First-principles data

amorphous SiO2 surface bearing 4.1 OH groups per nm², reaction [C4H7O2]* + MoCl5 → Cl* + [C4H7O2]MoCl4 at a full inhibitor layer of butanoic acid (bound by nPrCOOH + OH* → C4H7O2* + H2O; 3.4 per nm²), 1.45 nm² supercell, gas pressure 10 Pa | transition-state theory on optB88-vdW//r2SCAN+rVV10 (remark: not checked against measurements; one patch of a glass that a learned potential made; the separated products may be too high; the slab has a lower form; with estimated vibrations) | Arrhenius activation energy for desorption of the gaseous product at 400 °C: 1.43 eV | log10 of the first-order rate constant for desorption of the gaseous product in s⁻¹ at 400 °C: 8.6